Simulation summary

In experiments on TiO2 (rutile, P42/mnm), the mean surface energy is 2.2 J/m² (anhydrous surface). the TiO2 (010) surface (Pnma, No. 62) (3.8 Å thick layer) was studied in Buckingham (force field) (remark: doubtful), where its surface energy equals 0.83 J/m². In experiments on SiO2 (amorphous), the mean surface energy is 0.27 J/m² (surface enthalpy). The (100) surface of stishovite (SiO2) (P4_2/mnm, No. 136) (8.4 Å thick layer) was studied in DFT (PBEsol), where its surface energy equals 1.29 J/m².